First-principles data

[r²SCAN] NaAuF4 (sodium tetrafluoroaurate(III)) (space group #84): formation energy = -1.81 eV/atom
[r²SCAN] perovskite thallium manganese trifluoride: formation energy = -2.54 eV/atom
[PBE] N4 P2 Sr1 (space group #182): formation energy = -0.78 eV/atom
[r2SCAN+rVV10] rubidium zinc antimonide (RbZn3Sb3) (space group #69): formation energy = -0.20 eV/atom